Simulation summary

crystal & space group & case & method & result \\
\hline
orthorhombic ZnSiN2 & Pna2_1, No. 33 & (001) plane strained biaxially by -0.5% & r2SCAN & elastic strain energy 0.778 meV/atom; average in-plane stress (tensile positive) -2.449 GPa \\
In2GaN3 & P-3m1, No. 164 & ε_biax = +2% in the (0001) plane, all other strains zero & GFN1-xTB (tight binding) & elastic strain energy 8.503 meV/atom; average in-plane stress (tensile positive) 4.979 GPa \\
2H graphite (C) & - & uniaxial strain ∥ [1-100]: -1% & r2SCAN+rVV10 & elastic strain energy 2.980 meV/atom; uniaxial stress (+ tensile, − compressive) -11.04 GPa \\
LaAuO2 & R-3m, No. 166 & (0001) plane strained biaxially by +1% & MACE-MPA-0 (machine-learned potential) & elastic strain energy 1.696 meV/atom; average in-plane stress (tensile positive) 1.372 GPa \\
BaCu2GeSe4 & I222, No. 23 & (001) plane strained biaxially by -1.5% & LDA & elastic strain energy 2.805 meV/atom; average in-plane stress (tensile positive) -1.217 GPa \\
In2Al2P3As & P-4m2, No. 115 & uniaxial strain ∥ [110]: +3% & mBEEF & elastic strain energy 5.154 meV/atom; uniaxial stress (+ tensile, − compressive) 2.485 GPa \\
Cu4Zr2Se3S3 & Cm, No. 8 & (001) plane strained biaxially by -1.5% & PBEsol & elastic strain energy 2.834 meV/atom; average in-plane stress (tensile positive) -1.604 GPa \\
stannite Ag2ZnSnS4 & - & (110) plane strained biaxially by -0.5% & PBEsol & elastic strain energy 0.355 meV/atom; average in-plane stress (tensile positive) -0.512 GPa \\
ScInN2 & R-3m & +2.4% biaxial strain in the (0001) plane & optB86b-vdW & elastic strain energy 17.27 meV/atom; average in-plane stress (tensile positive) 9.350 GPa \\
CdIn2GeSbAs3 & Cm & +1.5% uniaxial strain along [010], other dimensions held & r2SCAN & elastic strain energy 1.864 meV/atom; uniaxial stress (+ tensile, − compressive) 1.379 GPa \\
LaLu3O6 & Pmn2_1, No. 31 & (100) plane strained biaxially by +1% & SevenNet-0 (machine-learned potential) & elastic strain energy 2.006 meV/atom; average in-plane stress (tensile positive) 2.483 GPa \\
cubic AlAs & - & (110) plane strained biaxially by +0.75% & GFN1-xTB (tight binding) & elastic strain energy 0.897 meV/atom; average in-plane stress (tensile positive) 0.891 GPa \\